Calculations on a rhenium dopant on a tungsten site neighboring the hydrogen interstitial (Re$_{\mathrm{W}}$–H$_{\mathrm{i}}$) in 2H-tungsten diselenide (2H, exp. lattice, Q = 0, C2v point symmetry) with r²SCAN yield an average H–W bond length over 2 bonds to the defect H of 1.811 Å and a total spin moment m$_{spin}$ of 0 μ_B.